- Ag7Au3Al (space group P3m1, no. 156): r²SCAN average Bader volume per Ag atom 17.7 Å3, average Bader volume per Au atom 21.6 Å3, average Bader volume per Al atom 10.3 Å3
- Ca4BiAsO (space group I4mm, no. 107): r²SCAN stiffness coefficient c11 110 GPa, stiffness coefficient c12 28.3 GPa, stiffness coefficient c13 24.9 GPa, stiffness coefficient c33 86.9 GPa, stiffness coefficient c44 34.3 GPa, stiffness coefficient c66 43.1 GPa
- CaNiFeO(PO4)2 (space group Pnma): r²SCAN+U P–O nearest-neighbor distance 1.52 Å, Fe–O nearest-neighbor distance 1.75 Å, Ni–O nearest-neighbor distance 2.02 Å, Ca–O nearest-neighbor distance 2.29 Å
- MgNiAl3 (space group P21/m): r²SCAN hyperbolic window width 0.00 eV, mean imaginary part of the interband dielectric function from 800 to 2500 nm 45
- K3Sr2PtO6 (space group C2/m, no. 12): r²SCAN ΔE_f -1.79 eV/atom
- C12H20CoN6O8S2 (space group C2/m, no. 12): r²SCAN+rVV10 effective density of states for holes at T = 300 K 4.2e+20 cm^-3, valence-band separation E_v1 − E_v2 within the VBM spin channel 0.15 eV, energy spacing ΔE between the α- and β-spin valence-band tops 0.83 eV
- SrPd3O4 (space group Pm-3n, no. 223): r²SCAN shear modulus μ 71.0 GPa, tensile modulus 187 GPa, Poisson's ratio (μ) 0.32, D_calc 7.83 g/cm3, B 174 GPa, A^U 0.01
- Pd3Se8 (space group R-3, no. 148): r²SCAN average Bader volume per Pd atom 16.8 Å3, average Bader volume per Se atom 23.3 Å3